crystal, case, functional, result
zinc blende ZnO with Li on 16.7% of the cation sites and Al on 16.7% of the cation sites, "stress-free, one quasi-random Zn32Li8Al8O48 cell", r2SCAN+rVV10, effective coordination of Zn atoms 3.8; average first-shell bond length of Zn 1.957 Å; effective coordination of Al atoms 4.0; average first-shell bond length of Al 1.780 Å; effective coordination of Li atoms 3.8; average first-shell bond length of Li 1.937 Å
"sodium- and boron-codoped wurtzite ZnO, with 25% and 25% of cation sites occupied, respectively", "fully relaxed, single Zn24Na12B12O48 SQS", r2SCAN+rVV10, effective coordination of Zn atoms 3.7; average first-shell bond length of Zn 1.960 Å; effective coordination of Na atoms 4.2; average first-shell bond length of Na 2.245 Å; effective coordination of B atoms 3.0; average first-shell bond length of B 1.392 Å